Computed values

Q: What does transition-state theory on RPBE//r²SCAN+rVV10 give for the ligand transfer F* + In(CH3)3 → CH3* + InF(CH3)2, which hands CH3 to a top Si atom (originally bonded to 3 O and 1 F) on am-SiO2 with 4.1 F per nm² of surface (1.45 nm^2 surface supercell) (remark: r2SCAN+rVV10 missed its lab check on barriers; one patch of a glass that a learned potential made; the surface is metastable, as it has a lower form)?
A: The log10 of the rate of crossing the barrier in s⁻¹ (from the gas at 1 Torr, per free site, 150 °C) is -19.3, the log10 of the rate of crossing the barrier in s⁻¹ (from the gas at 1 Torr, per free site, 250 °C) is -15.7 and the log10 of the rate of crossing the barrier in s⁻¹ (from the gas at 1 Torr, per free site, 350 °C) is -13.2.

Q: What does transition-state theory on rev-vdW-DF2//r²SCAN+rVV10 give for the reaction N-SiH2(SiH3)* + NH3 → N-SiH2(NH2)* + SiH4 (co-reactant's ligand exchange; following N-H* + Si3H8 → N-SiH2(SiH3)* + SiH4; the grafted Si is bonded to one NH of the surface) on β-Si3N4(0001) surface with 6.0 NH2/nm² and 6.0 NH/nm² (slab area 1.50 nm² per cell) (remark: r2SCAN+rVV10 missed its lab check on barriers)?
A: The log10 of the rate of crossing the barrier in s⁻¹ (from the gas at 1 Torr, per free site, 100 °C) is -10.8, the log10 of the rate of crossing the barrier in s⁻¹ (from the gas at 1 Torr, per free site, 200 °C) is -8.4, the log10 of the rate of crossing the barrier in s⁻¹ (from the gas at 1 Torr, per free site, 300 °C) is -6.7, the log10 of the rate of crossing the barrier in s⁻¹ (from the gas at 1 Torr, per free site, 400 °C) is -5.6, the log10 of the rate constant of crossing the barrier in s⁻¹ (from the adsorbed state, 100 °C) is -3.1 and the log10 of the rate constant of crossing the barrier in s⁻¹ (from the adsorbed state, 200 °C) is -0.1.

Task: estimate the transition-state theory on rev-vdW-DF2//r²SCAN+rVV10 result for the etch step (*Si)(*SiH)2Si(NH2) + H2O(g) → (*Si)(*SiH)Si(NH2)(OH) + *SiH2 (H2O breaking the Si-Si chain bond) on H/Si(110) at a coverage of one H on every top-layer Si atom (supercell cross-section 1.25 nm²) (remark: r2SCAN+rVV10 missed its lab check on barriers).
Answer: log10 of the rate of crossing the barrier in s⁻¹ (from the gas at 1 Torr, per free site, 25 °C) -27.7, log10 of the rate of crossing the barrier in s⁻¹ (from the gas at 1 Torr, per free site, 250 °C) -15.1, log10 of the rate of crossing the barrier in s⁻¹ (from the gas at 1 Torr, per free site, 600 °C) -8.2, log10 of the rate constant of crossing the barrier in s⁻¹ (from the adsorbed state, 25 °C) -22.5 and log10 of the rate constant of crossing the barrier in s⁻¹ (from the adsorbed state, 250 °C) -8.3

Task: estimate the transition-state theory on rev-vdW-DF2//r²SCAN+rVV10 result for the etch step (*Ge)3GeBr + H(g) → (*Ge)2GeHBr + *Ge• (H• breaking the Ge-Ge back bond) on Br/Ge(111) at a coverage of one Br on every top-layer Ge atom (supercell cross-section 1.25 nm²) (remark: r2SCAN+rVV10 missed its lab check on barriers; a lower path may exist; for an etchant aimed at that atom, though a free one may go elsewhere; semilocal DFT tends to lower or remove radicals' barriers; the saddle may be that of another motion).
Answer: log10 of the rate of crossing the barrier in s⁻¹ (from the gas at 1 Torr, per free site, 25 °C) 3.0, log10 of the rate of crossing the barrier in s⁻¹ (from the gas at 1 Torr, per free site, 250 °C) 4.0 and log10 of the rate of crossing the barrier in s⁻¹ (from the gas at 1 Torr, per free site, 600 °C) 4.5

Q: What does transition-state theory on RPBE//r²SCAN+rVV10 give for the reaction O-Al(iBu)2* + H2O → O-Al(iBu)(OH)* + isobutane (co-reactant's ligand exchange; following O-H* + Al(iBu)3 → O-Al(iBu)2* + isobutane; the grafted Al is bonded to one O and one OH of the surface) on α-Al2O3(0001) hydroxylated to 15.3 bridging OH/nm² (slab area 1.37 nm² per cell) (remark: r2SCAN+rVV10 missed its lab check on barriers)?
A: The log10 of the rate of crossing the barrier in s⁻¹ (from the gas at 1 Torr, per free site, 100 °C) is -4.9, the log10 of the rate of crossing the barrier in s⁻¹ (from the gas at 1 Torr, per free site, 200 °C) is -3.5, the log10 of the rate of crossing the barrier in s⁻¹ (from the gas at 1 Torr, per free site, 300 °C) is -2.5, the log10 of the rate of crossing the barrier in s⁻¹ (from the gas at 1 Torr, per free site, 400 °C) is -1.8, the log10 of the rate constant of crossing the barrier in s⁻¹ (from the adsorbed state, 100 °C) is 3.1 and the log10 of the rate constant of crossing the barrier in s⁻¹ (from the adsorbed state, 200 °C) is 5.0.

Task: estimate the transition-state theory on RPBE//r²SCAN+rVV10 result for the reaction H2S(g) → SH* + H* (dissociative adsorption) at two atoms of one trimer (bare As and bare As) on clean GaAs(111)B(2×2) slab (periodic surface cell, 1.66 nm²) (remark: r2SCAN+rVV10 missed its lab check on barriers).
Answer: log10 of the rate of crossing the barrier in s⁻¹ (from the gas at 1 Torr, per free site, 400 °C) -9.6, log10 of the rate of crossing the barrier in s⁻¹ (from the gas at 1 Torr, per free site, 550 °C) -7.3 and log10 of the rate of crossing the barrier in s⁻¹ (from the gas at 1 Torr, per free site, 700 °C) -5.6